First-principles data

Compound & Space group & Theory & Result \\
\hline
trigonal TaBiSrO6 & P-31c, no. 163 & DFT-r2SCAN & principal EFG component V_zz at the O site 7.54 ×10²¹ V/m²; quadrupole asymmetry parameter for oxygen 0.28; unsigned quadrupole coupling constant (QCC) of O 4.67 MHz; max. NQR freq. (O) 1.38 MHz \\
monoclinic Pu2NiO8 & C2/m, no. 12 & r²SCAN+U & average Ni Bader charge 1.46 e; average Pu Bader charge 2.78 e; average O Bader charge -0.88 e \\
hexagonal Ga4Pd6Sr & P-6m2, no. 187 & DFT-r2SCAN & average Sr Bader charge 1.41 e; average Pd Bader charge -0.50 e; average Ga Bader charge 0.40 e \\
cubic Mn4HfSc & F-43m, no. 216 & DFT-r2SCAN & elastic shear modulus 82.8 GPa; elastic modulus 186 GPa; ν 0.12; density 7.66 g/cm3; bulk modulus 82.6 GPa; elastic anisotropy (universal index) 0.08 \\